Computed values

Compound & System & Functional & Remark & Total energy referenced to the rutile polymorph [meV per formula unit] \\
\hline
anatase TiO2 with 1 Al for Ti and 1 Sb for Ti in 8 formula units & lowest arrangement found, stress-free & PBEsol & the same calculation in r2SCAN+rVV10 missed its lab check; these methods wrongly put other TiO2 phases below rutile & -7.5 \\
brookite TiO2 with 4 Al for Ti and 4 Ta for Ti in 8 formula units & lowest arrangement found, stress-free & LDA & the same calculation in r2SCAN+rVV10 missed its lab check; these methods wrongly put other TiO2 phases below rutile; the brookite cell's phonons weren't tested & -19.0 \\